DFT results

| Crystal | Case | Theory | Remark | N 1s binding energy (referenced to the vacuum level of the adsorbate-free surface, calibrated to one measured line) [eV] | N 1s chemical shift referenced to the substrate's own N 1s line [eV] |
|---|---|---|---|---|---|
| (0001)-oriented β-Si3N4 with surface concentrations of 6.0 × 10¹⁴ NH2/cm² and 6.0 × 10¹⁴ NH/cm² | surface N atom (bonded to 2 Si, and to Hf of the adsorbate; 1.5 Å below the adsorbate-free surface's top heavy atom) beside the adsorbed product of the step N-H* + HfI4 → N-HfI3* + HI, surface coverage 0.67 nm⁻² | PBEsol ΔSCF on r2SCAN+rVV10 geometries | its lab check passed, but had no case like this; the product may have lower forms | 400.10 | -0.45 |